{"compound": "cubic yttrium oxide", "space_group": "Ia-3", "system": "Bi_Y, Y site, CN = 6 (O), d_avg = 2.28 Å, M = 0 μB (q = -2), 1 μB (q = -3), metastable at q = -3", "method": "DD-r2SCAN", "remark": "one charge is never the lowest (negative U); from an extrapolated curve; such barriers missed their lab check, and real ones can be far lower", "Marcus electron-capture barrier, q = -2 [eV]": 0.19}
{"compound": "diamond cubic Si", "space_group": "Fd-3m", "system": "Se on Si's site next to Sn on Si's site, net spin 1 μB at charge +1 and 0 μB at charge 0", "method": "HISS", "remark": "such barriers missed their lab check, and real ones can be far lower", "Marcus electron-capture barrier, q = +1 [eV]": 0.43}
{"compound": "m-hafnium oxide", "system": "N_O-N_O pair, 3-fold Hf-coordinated O site (mean distance 2.08 Å) and 3-fold Hf-coordinated O site (mean distance 2.08 Å), total magnetic moment 1 μB for q = +1 and 0 μB for q = 0", "method": "DD-r2SCAN", "remark": "it has rearranged away from the named sites; one charge is never the lowest (negative U); the host also self-traps holes; such barriers missed their lab check, and real ones can be far lower", "Marcus barrier height for hole trapping at the defect with charge 0 [eV]": 0.75}
{"compound": "wurtzite aluminum nitride", "space_group": "P63mc", "system": "Mg_Al-H_i pair, spin-polarized, total moment 0 μB at charge state 0 and 1 μB at charge state -1, not the lowest-energy structure but a metastable one at charge state -1", "method": "DD-r2SCAN", "remark": "one charge is never the lowest (negative U); one vibration describes it poorly; other motions may carry the capture; from an extrapolated curve; such barriers missed their lab check, and real ones can be far lower", "Marcus barrier height for hole trapping at the defect with charge -1 [eV]": 0.60}
{"compound": "zinc-blende indium phosphide", "system": "Os_In, spin magnetic moments of 0 and 1 μB in charge states +1 and 0, respectively", "method": "r2SCAN meta-GGA", "remark": "such barriers missed their lab check, and real ones can be far lower", "Marcus electron-capture barrier, q = +1 [eV]": 0.01, "classical h⁺ capture barrier (CCD curve crossing, q_initial = 0) [eV]": 0.85, "Marcus barrier height for hole trapping at the defect with charge 0 [eV]": 0.77}
{"compound": "β-silicon nitride", "system": "C_Si-C_Si pair, spin-polarized, total moment 0 μB at charge state -2 and 1 μB at charge state -3, not the lowest-energy structure but a metastable one at charge state -2", "method": "HSE06 hybrid DFT", "remark": "it has rearranged away from the named sites; one charge is never the lowest (negative U); other motions may carry the capture; the carrier changes its orbital on the way; one vibration describes it poorly; such barriers missed their lab check, and real ones can be far lower", "Marcus barrier height for hole trapping at the defect with charge -3 [eV]": 0.30}
{"compound": "wurtzite GaN", "space_group": "P63mc", "system": "Mg on Ga's site next to a vacancy of Ga, net spin 3 μB at charge -1 and 2 μB at charge -2", "method": "DD-r2SCAN", "remark": "the spin is unsure; the pair isn't bound at some charges; the carrier moves to other atoms on the way, and a lower barrier may exist; such barriers missed their lab check, and real ones can be far lower", "Marcus barrier height for hole trapping at the defect with charge -2 [eV]": 0.86}
{"compound": "4H-SiC", "space_group": "P63mc", "system": "Be on Si's site next to Mg on Si's site, on the hexagonal site of Si and the hexagonal site of Si, net spin 1 μB at charge -1 and 0 μB at charge -2, in a metastable form at charge -2", "method": "HSE06 hybrid DFT", "remark": "the spin is unsure; such barriers missed their lab check, and real ones can be far lower", "Marcus electron-capture barrier, q = -1 [eV]": 1.76, "Marcus barrier height for hole trapping at the defect with charge -2 [eV]": 0.37}